When ordered Sn0.125Si0.875C in P3m1, no. 156 (uniaxially strained by +3% along [11-20], zero transverse strain) is calculated with GFN1-xTB (tight binding), the E(ε) − E(0) is 12.22 meV atom⁻¹ and the σ_uniaxial (tensile > 0) is 11.06 GPa.
When Ce2ZrO6 in P-3m1 (+1.6% biaxial strain in the (0001) plane, other dimensions held) is calculated with CHGNet 0.3.0+D3(BJ) (machine-learned potential), the E(ε) − E(0) is 8.767 meV atom⁻¹ and the average in-plane stress (tensile positive) is 6.702 GPa.
When WSiC2 in P3m1 (+2.25% shear strain between [11-20] and [0001]) is calculated with PET-OMat-S (machine-learned potential), the E(ε) − E(0) is 0.870 meV atom⁻¹ and the σ_shear is 0.955 GPa.
We ran GGA-PBE on ordered AlP0.5As0.5 in P-4m2, no. 115 (+4.5% shear deformation between [001] and [110]) and found that its E(ε) − E(0) is 7.790 meV atom⁻¹ and its σ_shear is 2.504 GPa.
When AgCs4LiO8V2 in Cm, no. 8 (uniaxially strained by +3% along [100], zero transverse strain) is calculated with GGA-PBEsol, the E(ε) − E(0) is 1.676 meV atom⁻¹ and the σ_uniaxial (tensile > 0) is 1.102 GPa.
When WMo2Si6 in C222 (-1.5% biaxial strain in the (001) plane) is calculated with GGA-PBE, the E(ε) − E(0) is 8.248 meV atom⁻¹ and the average in-plane stress (tensile positive) is -6.599 GPa.
When NaCl-type BiSc (uniaxially strained by +1% along [111], zero transverse strain) is calculated with PET-MAD-S 1.6 (machine-learned potential), the E(ε) − E(0) is 0.489 meV atom⁻¹ and the σ_uniaxial (tensile > 0) is 0.654 GPa.
We ran MACE-MPA-0 (machine-learned potential) on In2GeHfO7 in Cm (+3% biaxial strain in the (001) plane, other dimensions held) and found that its E(ε) − E(0) is 22.73 meV atom⁻¹ and its average in-plane stress (tensile positive) is 7.870 GPa.